Computed values

Task: estimate the r2SCAN-D4/SMD//B3LYP-D4 result for the breaking of the Si-Ge bond in a cluster model of SiGe, SiH3-GeH3, by HF with H3O⁺ participation in the aqueous phase (explicit solvation by 3 extra waters, 1 molar etchant in preassociated form, direct channel, not via an adduct) (remark: this method missed its lab check).
Answer: complexation free energy at 25 °C (reactant complex minus separated reactants) 29.5 kJ mol⁻¹, ΔG(TS) vs. isolated reactants at 25 °C (Si–F formation, Si–Ge scission, 3 H transfers) 118.2 kJ mol⁻¹ and relative Gibbs energy of the post-reaction complex (25 °C, separated reactants as zero) -39.6 kJ mol⁻¹

Q: What does DFT (r2SCAN) give for P on N's site next to a vacancy of N in wurtzite GaN [P63mc] (charge +1, C1 symmetry, local vibrational mode: the 3rd highest of 3, mainly a stretch of Ga-P, in a phonon gap) (remark: its lab check passed, but had no case like this)?
A: The harmonic wavenumber is 449 cm⁻¹.

Task: estimate the LAK with a full core hole on r2SCAN geometries result for an O atom (of a hydroxyl; neighbours Ga at 1.96 Å (which has 4 O), In at 2.20 Å (6 O), In at 2.49 Å (6 O); H at 0.982 Å; 0.98 Å from the defect) at interstitial H (charge +1; as a hydroxyl; nearest metals Zn at 2.4 Å, Ga at 2.5 Å, Ga at 2.6 Å, In at 2.8 Å and In at 3.0 Å) in amorphous InGaZnO4 of low density (4.75 g/cm³) (1 eV broadening, energy scale calibrated to ZnO's measured peak) (remark: not checked against measurements; a learned potential made the glass; includes a lasting rearrangement of the glass).
Answer: X-ray absorption cross section at the single peak of the oxygen K edge 1.56 Mb

Q: What does DFT (r2SCAN) give for tin on the hafnium site adjacent to tin on the hafnium site in monoclinic hafnium dioxide (in the q = -2 charge state) (remark: such values missed their lab check, which had only other elements)?
A: The initial-state Hf 4f core-level binding energy shift relative to the pristine crystal for an atom 2.9 Å from the defect center is -0.58 eV.

Q: What does HSE06 on r2SCAN+rVV10 geometries give for tetragonal-phase ZrO2 with space group P42/nmc (lattice-matched to the polar phase's (011) plane under +3% biaxial strain, in its own preferred orientation by energy) (remark: the same calculation in r2SCAN+rVV10 missed its lab check; the tetragonal cell is distorted, and is tetragonal only on average)?
A: The ΔE relative to the polar Pca2_1 film is 30.9 meV per formula unit.

Task: estimate the HSE06 on r2SCAN+rVV10 geometries result for a Pca2_1 Hf0.5Zr0.5O2 (010) slab in vacuum (6 cation layers) (c-axis polarization, alternating hafnium and zirconium planes, H2O uptake of 4 per 27 Å² per side) (remark: not checked against measurements; the bare film is only metastable; some molecules are loosely bound and turn easily; sensitive to the arrangement of H).
Answer: ionisation energy change ΔIE from the bare film (bulk band-edge reference, two-face average) 0.19 eV

Task: estimate the DFT (r2SCAN) result for Pb replacing Ge at the 90° Lomer dislocation in cubic Ge (germanium) [Fd-3m] (Burgers vector 1/2⟨110⟩, line along ⟨110⟩, glide plane (001), core structure: 5/7 ring, one defect per 16.1 Å of line) (remark: the crystal between the cell's cores is strongly sheared).
Answer: shortest interatomic distance to Pb at the core in charge state 0 2.74 angstrom, Löwdin Q(Pb), core site, charge state 0 0.17 e, distance from the dislocation core center to the most stable site, q = 0 2.8 angstrom and excess Voronoi volume, in the undecorated dislocation core, of the lowest-energy site for defect charge 0 22.3 %

Q: What does hybrid DFT (HSE06) give for a missing oxygen atom adjacent to calcium on the gallium site in monoclinic gallia (mean bond lengths 1.91 Å to the 3 Ga neighbours of the O site and 2.00 Å to the 6 O neighbours of the Ga site, net magnetization 0 μB at charge +1 and 1 μB at charge 0) (remark: one charge is never the lowest (negative U); such values missed their lab check)?
A: The Franck–Condon shift dFC in charge state +1, from the geometry of charge state 0 is 2.05 eV.